DFT results

## PtSi2 in Cmce
r²SCAN results
permittivity at 633 nm (ε1): 6.5
permittivity at 633 nm (ε2): 14

## Ca5Mg4In in P4/mmm
r²SCAN results
permittivity at 633 nm (ε1): -7.6
permittivity at 633 nm (ε2): 10

## BaTaO₃ in Pm3̄m
r²SCAN results
permittivity at 633 nm (ε1): -0.76
permittivity at 633 nm (ε2): 0.45

## Ti₄Ni₄Ge₇ in I4/mmm
r²SCAN results
permittivity at 633 nm (ε1): 3.1
permittivity at 633 nm (ε2): 17

## NbNiB in Cmcm
r²SCAN results
permittivity at 633 nm (ε1): 5.0
permittivity at 633 nm (ε2): 26

## LaYAg2 in P4/mmm
r²SCAN results
permittivity at 633 nm (ε1): -4.4
permittivity at 633 nm (ε2): 10

## MoAs in P6̄m2
r²SCAN results
permittivity at 633 nm (ε1): 7.8
permittivity at 633 nm (ε2): 17

## Ba₃Pd₆In₅ in Immm
r²SCAN results
permittivity at 633 nm (ε1): -4.9
permittivity at 633 nm (ε2): 12

## Y₂AuZn₃Al₄ in P4̄m2
r²SCAN results
permittivity at 633 nm (ε1): 3.3
permittivity at 633 nm (ε2): 22

## La3Mg2Zn in Cmmm
r²SCAN results
permittivity at 633 nm (ε1): -7.0
permittivity at 633 nm (ε2): 20

## Sc₂TiRu₅Si₂ in P4/mbm
r²SCAN results
permittivity at 633 nm (ε1): 14
permittivity at 633 nm (ε2): 21

## Er₅Pt₂Bi in I4/mcm
r²SCAN results
permittivity at 633 nm (ε1): -2.4
permittivity at 633 nm (ε2): 14